Within r2SCAN+rVV10 on r2SCAN geometries, (111) cleavage through a layer of substitutional Ag on Cu sites in cubic copper (Cu) [Fm-3m, cubic] (Ag coverage 6.03 atoms nm⁻² or 1 per 3 primitive 1×1 cells, no net cell charge, cleavage through a 2.06 Å interlayer gap) (remark: not checked against measurements) is found to have an energy per unit cross-sectional area to cleave into two relaxed surfaces of 3.20 J m-2.

Within r2SCAN+rVV10 on r2SCAN geometries, decohesion at a (100) layer of interstitial hydrogen atoms in cubic molybdenum (Mo) [Im-3m, cubic] (H coverage 2.52 atoms nm⁻² or 1 per 4 primitive 1×1 cells, no net cell charge, cleavage through a 1.58 Å interlayer gap) (remark: not checked against measurements; r2SCAN probably overstates the clean faces' magnetism) is found to have an energy per unit cross-sectional area to cleave into two relaxed surfaces of 6.91 J m-2.

Within r2SCAN+rVV10 on r2SCAN geometries, cleavage fracture on (0001) planes in hexagonal niobium disilicide (NbSi2) [P6222, hexagonal] (C40 structure, cleaved between layers 2.19 Å apart, both surfaces terminated by Nb and Si) (remark: not checked against measurements; r2SCAN probably overstates the clean faces' magnetism) is found to have a relaxed work of separation W_sep in the 1×1 surface cell (both surfaces combined) of 5.30 J m-2, a rigid decohesion energy (sum over both surfaces, no relaxation) of 5.43 J m-2 and a critical stress σc for rigid cleavage, estimated at the r²SCAN peak-stress opening of 38.0 GPa.

Cleavage fracture on (110) planes in cubic boron phosphide (BP) [F-43m, cubic] (separated between two adjacent mixed B–P layers, originally 1.60 Å apart) was studied in PBEsol on rescaled r2SCAN geometries (remark: not checked against measurements), where its relaxed work of separation W_sep in the 1×1 surface cell (both surfaces combined) equals 4.41 J m-2, its rigid decohesion energy (sum over both surfaces, no relaxation) equals 6.04 J m-2 and its critical stress σc for rigid cleavage, estimated at the r²SCAN peak-stress opening equals 45.7 GPa.